Simulation summary

* Ta2TiNb2C5 (#160): SevenNet-l3i5 (machine-learned potential) shear modulus (Hill average) 164.5 GPa, Young's modulus (Hill average) 415.0 GPa, elastic constant C11 502.6 GPa, elastic constant C12 170.6 GPa, elastic constant C13 203.7 GPa, elastic constant C33 450.3 GPa
* Ni4VNb (#59): PET-OMat-S (machine-learned potential) shear modulus (Hill average) 73.72 GPa, Young's modulus (Hill average) 196.5 GPa, Poisson's ratio (Hill average) 0.333, longitudinal speed of sound in a polycrystal 5.873 km/s, transverse speed of sound in a polycrystal 2.941 km/s, elastic Debye temperature 425.6 K
* Ga4Ni2LuDy (#38): MACE-MPA-0 (machine-learned potential) (remark: not the ground state) shear modulus (Hill average) 47.29 GPa, Young's modulus (Hill average) 121.2 GPa, Poisson's ratio (Hill average) 0.281, longitudinal speed of sound in a polycrystal 4.150 km/s, transverse speed of sound in a polycrystal 2.288 km/s, elastic Debye temperature 296.1 K
* KNaNb2Se6 (Cmm2): MACE-MPA-0 (machine-learned potential) shear modulus (Hill average) 10.29 GPa, Young's modulus (Hill average) 26.98 GPa, Poisson's ratio (Hill average) 0.311, longitudinal speed of sound in a polycrystal 2.910 km/s, transverse speed of sound in a polycrystal 1.524 km/s, elastic Debye temperature 169.1 K